Calculations on Ti(0001) on top of NaCl(001) with r2SCAN+rVV10 (remark: this method failed a lab check: a work of adhesion's change between two substrates) yield a W_sep of 0.63 J m-2, a Wad (capped at 2γ_metal) of 0.63 J m-2 and a θc of 137 deg.
With r2SCAN+rVV10, we obtain for P63/mmc Ru(10-10) on I-42d CuBS2(110) (remark: this method failed a lab check: work of separation) a W_sep of 2.40 J m-2.
With r2SCAN+rVV10, we obtain for a film of C(0001) (P63/mmc) on GeAsSe(001) (Pnna) (remark: this method failed a lab check: work of separation) a W_sep of 0.21 J m-2.
Calculations on a film of NbRu(110) (P4/mmm) on TiO2(101) (I41/amd) with r2SCAN+rVV10 (remark: this method failed a lab check: work of separation) yield a W_sep of 2.34 J m-2.